DFT (PBEsol) run on ordered Mg0.25Zn0.75Se0.5Te0.25S0.25 in Cm finished: heat of formation = -0.7 eV per atom
DFT (PBEsol) run on HfPdCuSi2 (hafnium palladium copper silicide) in I-4m2, (100) face, 7.5 Å film finished: surface energy γ = 2.1 J/m2
SOGGA run on Mg3YCu3 in P63/m, (0001) surface, 6.5 Å film finished: calculated energy band gap = 0.0 eV
HSE06 hybrid DFT run on intermetallic Pt3Cu8 in C2/m, neutral C interstitial defect (C_i), 33-atom cell, Pt-rich (remark: doubtful: it includes the strain energy of another functional's geometry) finished: defect formation energy = 2.8 eV
DFT (PBEsol) run on LaFeAl2O6 (lanthanum iron aluminum oxide) in R3 (remark: not the ground state) finished: elastic stiffness c33 = 330.0 GPa, elastic stiffness c44 = 86.82 GPa, largest local magnetic moment (spin contribution) = 3.868 μB, ν_VRH = 0.272
rVV10 run on Hf3TiS4Se4 in Cm finished: V/N = 24 Å³/atom
SevenNet-l3i5 (machine-learned potential) run on intermetallic MgAu8Al2 in P-1, neutral Al-on-Au antisite (Al_Au) (13-fold site), 33-atom cell, from the pure elements finished: defect formation energy = -0.5 eV
SevenNet-0 (machine-learned potential) run on Ba8LaYO10 (barium lanthanum yttrium oxide) in P4 finished: heat of formation = -2.7 eV per atom
SCAN+rVV10 run on intermetallic Li2RhGa in F-43m, neutral vacancy on the Rh sublattice (V_Rh), 32-atom cell (remark: doubtful: the cell isn't fully relaxed) finished: density of states within about 0.4 eV of the Fermi energy = 0.315 states/eV per atom
vdW-DF3-opt1 run on B2 PdCu, Si atom occupying a Cu lattice site (Si_Cu), 25% Si finished: density of states within about 0.4 eV of the Fermi energy = 0.384 states/eV per atom
MACE-MPA-0 (machine-learned potential) run on γ-Li3PS4, I atom occupying a S lattice site (I_S) (site 2 of 3), 1 in 16 finished: energy of substitution = 0.9 eV
r2SCAN+D3(BJ) run on MgScInS4 in Imma, Sb substituting for S (next to 1 In, 2 Mg and 1 Sc), 1 in 16 finished: energy of substitution = 3.7 eV
HSE06 hybrid DFT run on Hf2NiP (hafnium nickel phosphide) in P2_1/m, (010) face, 7.1 Å film finished: density of states within about 0.2 eV of the Fermi energy = 0.573 states/eV per atom
AM05 run on CdSnSiO5 in C2/c, Al substituting for Si, 1 in 4 finished: total magnetization of the cell = 0.996 μB, largest local magnetic moment (spin contribution) = 0.170 μB
HISS run on C2 Hf1 S2 Sc3 in P3m1, (11-20) face, 6.8 Å film finished: work function φ = 2.9 eV
HISS run on intermetallic ZrAu2 in I4/mmm, (100) face, 5.3 Å film (remark: doubtful: it includes the strain energy of another functional's geometry) finished: surface energy γ = 1.9 J/m2
PET-OMAD-S (machine-learned potential) run on intermetallic Ti5WRu4 in P4/mmm finished: Voigt–Reuss–Hill shear modulus = 87.16 GPa, Young's modulus (Voigt–Reuss–Hill average) = 228.5 GPa, elastic stiffness c11 = 357.1 GPa, elastic stiffness c12 = 128.9 GPa, elastic stiffness c13 = 120.3 GPa, elastic stiffness c33 = 360.0 GPa
r2SCAN meta-GGA run on B-type Sc2O3 in C2/m, Y substituting for Sc (site 2 of 3), 1 in 18 finished: calculated width of the largest electronic gap close to E_F = 4.092 eV, calculated highest occupied to lowest unoccupied eigenvalue gap = 4.092 eV; vs experiment: undoped Sc2O3 (cubic, Ia-3): band gap = 6.0 eV
HSE06+D3(BJ) run on 1T-PtS2, Sb atom occupying a S lattice site (Sb_S), 1 in 18 finished: calculated highest occupied to lowest unoccupied eigenvalue gap = 0.000 eV
MACE-MPA-0 (machine-learned potential) run on BaCuGa2 in Cmcm finished: K_0 = 39 GPa
DFT-LDA run on Zn2Mo3O8 (zinc molybdenum oxide) in P6_3mc, Cr atom occupying a Zn lattice site (Cr_Zn) (4-fold site), 1 in 4 (remark: doubtful: the moment doesn't fit the electron count, so bands are partly filled on this k-mesh) finished: calculated highest occupied to lowest unoccupied eigenvalue gap = 0.000 eV
r2SCAN meta-GGA run on tetragonal AgGaS2, Lu atom occupying an Ag lattice site (Lu_Ag), 1 in 10 finished: lattice parameter a = 5.763 Å, lattice parameter c = 10.66 Å, average distance from the dopant site to its 4 nearest neighbors = 2.574 Å, volume change per atom = 2.856 %
r2SCAN meta-GGA run on Ca2AgAl7 in P4mm, Li substituting for Ag, 1 in 4 finished: density of states within about 0.4 eV of the Fermi energy = 0.232 states/eV per atom
r2SCAN+D3(BJ)-ATM run on ordered W0.5Mo0.5S1.5Se0.5 in Imm2, neutral vacancy on the S sublattice (V_S) (site 3 of 3), 24-atom cell, from the pure elements finished: defect formation energy = 3.5 eV